Simulation summary

Calculations on the gas-phase reaction SiF3(OMe) → SiF3 + OMe with a collision-limit estimate on CCSD(T)//PBE0-D3(BJ) (remark: not checked against measurements) yield a log10 of an upper bound on the high-pressure rate constant in s⁻¹ (200 °C) of -40.0, a log10 of an upper bound on the high-pressure rate constant in s⁻¹ (300 °C) of -29.7 and a log10 of an upper bound on the high-pressure rate constant in s⁻¹ (400 °C) of -22.5.
Calculations on the band of the antisymmetric C-H stretch of CH3 bonded to O (4 modes per cell) at the reacting site after the step O-H* + SiPh(OMe)3 → O-SiPh(OMe)2* + MeOH on low-cristobalite SiO2(101) (single-silanol coverage: 4.9 nm⁻²) (1.6 nm² cell) with r2SCAN+rVV10 (remark: such values missed their lab check in r2SCAN+rVV10; the product may have lower forms) yield a harmonic wavenumber (intensity-weighted mean) of 3108 cm-1, an anharmonic wavenumber (Morse estimate) of 2978 cm-1 and a harmonic wavenumber with D in place of H of 2306 cm-1.